Simulation summary

Task: estimate the r2SCAN+rVV10, against HSE06's band edges result for a Na atom occupying a Cd lattice site in ordered Mg0.25Cd0.75S [P-43m, No. 215].
Answer: trap depth of the deepest defect level, relative to the nearest band edge 0.64 eV and dopant acceptor ionisation energy from the valence-band edge 0.64 eV

Q: What does r2SCAN, against HSE06's band edges give for a Li atom occupying a Zn lattice site in O16 P3 V1 Zn6 [P1, No. 1]?
A: The trap depth of the deepest defect level, relative to the nearest band edge is 1.72 eV, the acceptor level above the VBM is 1.72 eV, the classical capture barrier height in the configuration coordinate diagram is 1.00 eV and the photon energy at the acceptor emission maximum is 2.22 eV.

Q: What does a hydrogen-like model (on r2SCAN+rVV10's band mass) give for the C interstitial in Cu2 Si1 Te3 [Cc, No. 9] (remark: a hydrogen-like estimate)?
A: The trap depth of the deepest defect level, relative to the nearest band edge is 0.11 eV.

Q: What does r2SCAN+rVV10, against HSE06's band edges give for Sr on Ac's site in AcH2I [P-3m1]?
A: The trap depth of the deepest defect level, relative to the nearest band edge is 1.39 eV, the EC − ED is 2.12 eV and the dopant acceptor ionisation energy from the valence-band edge is 1.39 eV.

Q: What does r2SCAN, against HSE06's band edges give for the Mg interstitial in ordered Sr0.25Ca0.75O [Pm-3m, No. 221]?
A: The trap depth of the deepest defect level, relative to the nearest band edge is 0.18 eV.

Q: What does r2SCAN+rVV10, against HSE06's band edges give for C on N's site in MoO2(NO3)2 [P21/c]?
A: The trap depth of the deepest defect level, relative to the nearest band edge is 2.11 eV, the EC − ED is 4.28 eV and the dopant acceptor ionisation energy from the valence-band edge is 2.11 eV.

Task: estimate the r2SCAN, against HSE06's band edges result for interstitial Co in SnGeO4 [Cmmm].
Answer: trap depth of the deepest defect level, relative to the nearest band edge 1.11 eV

Q: What does r2SCAN, against HSE06's band edges give for the Mg interstitial in Hf3 O12 Sc4 [P-1, No. 2]?
A: The trap depth of the deepest defect level, relative to the nearest band edge is 0.92 eV.